DFT results

| Formula | Symmetry | System | Functional | Remark | Result |
|---|---|---|---|---|---|
| W3Se2S3Te | No. 8 | - | GFN1-xTB (tight binding) | doubtful: it relaxed to a cell whose proportions differ from the given one's by over 8% | directionally averaged hole effective mass (harmonic mean) 0.896 m0; mixing energy relative to W3Se5Te and W3S5Te in the Cm structure -16.83 meV per atom |
| HfNi2Si2 | No. 139 | Bi_Ni, 1 out of 10 | r²SCAN+rVV10 | - | substitutional energy 6.02 eV |
| InAlS2 | No. 62 | Al_In^×, 32-site supercell, all Δμ = 0 relative to the elemental phases | DFT-HSE06 | doubtful: it includes the strain energy of another functional's geometry | defect formation enthalpy ΔH_f 0.71 eV |
| neodymium monotelluride | - | (001) film, ca. 10 Å thick, outermost neodymium exchanged for manganese | DFT-PBEsol | - | average nearest-neighbour interatomic distance 2.938 Å; distance between the outermost atomic planes 6.250 Å; shortest interatomic distance between a substituted site and the remainder of the film 2.751 Å |